Simulation summary

monoclinic gallium mercury arsenide Ga7HgAs8 (Cm, monoclinic) (close pair) was studied in PBE, where its shortest Hg–Hg distance equals 4.041 angstrom.